Simulation summary

1. indium(III) arsenide, Sr-for-In substitution (Sr_In), 1 in every 16 substituted: DFT-r2SCAN lattice constant a 6.161 Å, mean distance from the doped site to its 4 nearest neighbours 2.945 Å, change in volume per atom 2.554 %
2. tetragonal Hf2RuRh(110) surface (P4/mmm, no. 123), 9.1-Å-thick slab: DFT-r2SCAN calculated band gap 0.00 eV
3. hexagonal CuIn(10-10) surface (P6/mmm, no. 191), 10.7-Å-thick slab: DFT-PBEsol (remark: doubtful) density of states within about 0.2 eV of the Fermi level 0.425 states/eV per atom
4. tetragonal Pt2Pd10AsP (I4/mmm, no. 139): PET-MAD-S 1.6 (machine-learned potential) shear modulus (Hill average) 51.98 GPa, Young's modulus (Hill average) 141.7 GPa, highest zone-centre vibration of the computed cell 295.6 cm⁻¹, energy of mixing from PtPd5As and PtPd5P in the P4/mmm structure 2.413 meV/atom, Poisson's ratio (Hill average) 0.363, longitudinal speed of sound in a polycrystal 4.475 km/s
5. rhombohedral Bi2SbTe(11-20) surface (R-3m, no. 166), 11.5-Å-thick slab: MGGAC (remark: doubtful) density of states within about 0.2 eV of the Fermi level 0.230 states/eV per atom
6. orthorhombic Nb2PdPtGe2 (Pmc21, no. 26): DFT (LDA) formation energy -0.58 eV per atom
7. InAl2Ga3Se5S (Cm): rev-vdW-DF2 formation energy -0.64 eV per atom
8. Ti2CrIr (P4/mmm), Mn substituting for Cr, 25% Mn: mBEEF density of states within about 0.4 eV of the Fermi level 0.552 states/eV per atom, spin polarisation near the Fermi level -62.36 %
9. rhombohedral Mg3Au2Ag2(11-20) surface (R-3m, no. 166), 9.2-Å-thick slab: r²SCAN+SOC (remark: doubtful: it includes the strain energy of another functional's geometry) surface energy 0.95 J/m²
10. Mg3Ga (Pm-3m), (111) surface, 10.0 Å film: r²SCAN+SOC work function 3.85 eV
11. tetragonal Sc3Ru2Ni(110) surface (P4/mmm, no. 123), 6.7-Å-thick slab: DFT-PBEsol density of states within about 0.2 eV of the Fermi level 0.827 states/eV per atom
12. clinopyroxene magnesium metagermanate (C2/c, no. 15), Ag-for-Mg substitution (Ag_Mg) (site 1 of 2), 1 in every 8 substituted: DFT-PBEsol net spin moment of the cell 1 μB, largest spin moment on one atom 0.467 μB